{"formula": "Cs₈As₂Te", "sg": "#71", "xc": "r²SCAN+rVV10", "V/N [A^3/atom]": 45}
{"formula": "Y₃ZnGa₃Ge₂", "sg": "#189", "xc": "r²SCAN", "V/N [A^3/atom]": 20}
{"formula": "LiPb2YTe4", "sg": "P2/m", "xc": "r²SCAN+rVV10", "V/N [A^3/atom]": 31}
{"formula": "Ca₂ZnBiSb", "sg": "#36", "xc": "r²SCAN+rVV10", "V/N [A^3/atom]": 28}
{"formula": "Sr₃Rh₃Zn", "sg": "#63", "xc": "r²SCAN", "V/N [A^3/atom]": 24}
{"formula": "La₃InTe₆", "sg": "#36", "xc": "r²SCAN+rVV10", "V/N [A^3/atom]": 37}
{"formula": "ZrTiCu", "sg": "#129", "xc": "r²SCAN", "V/N [A^3/atom]": 17}
{"formula": "KMgMnBr₆", "sg": "#163", "xc": "r²SCAN+U+rVV10", "V/N [A^3/atom]": 31}
{"formula": "Ho₃Cu₄Sn₄", "sg": "#12", "xc": "r²SCAN", "V/N [A^3/atom]": 20}
{"formula": "Zr3Co2Zn", "sg": "P4/mmm", "xc": "r²SCAN", "V/N [A^3/atom]": 17}
{"formula": "Sr₂Cu₃Ge₅", "sg": "#72", "xc": "r²SCAN", "V/N [A^3/atom]": 19}
{"formula": "Sr₂MnInS₅", "sg": "#36", "xc": "r²SCAN", "V/N [A^3/atom]": 24}
{"formula": "RbMnSn2Cl8", "sg": "P-1", "xc": "r²SCAN+U+rVV10", "V/N [A^3/atom]": 27}
{"formula": "RaNiF₄", "sg": "#36", "xc": "r²SCAN+U", "V/N [A^3/atom]": 15}
{"formula": "RbKFe₂Br₈", "sg": "#2", "xc": "r²SCAN+U+rVV10", "V/N [A^3/atom]": 36}
{"formula": "LiTl2Os3O12", "sg": "R-3m", "xc": "r²SCAN", "V/N [A^3/atom]": 15}